Calculated properties

GaHf₂C in R3̄m; PET-MAD-S 1.6 (machine-learned potential); elastic constant C44 73.17 GPa; Poisson's ratio (Hill average) 0.218; longitudinal speed of sound in a polycrystal 4.844 km/s; transverse speed of sound in a polycrystal 2.910 km/s; elastic Debye temperature 378.7 K
Ti2ZnN in P63/mmc; PBEsol+DMFT; largest lasting moment of a d shell in the paramagnet 0.109 μB; largest instantaneous moment of a d shell 1.576 μB; mass enhancement of the quasiparticles 1.187
HgHf₂N in P6₃/mmc; HSE06 hybrid DFT; volume 16.6 Å³/atom
In₆ZrHf in P4/nmm, m/n superlattice, m = 2, n = 2; DFT (PBEsol); calculated band gap 0.00 eV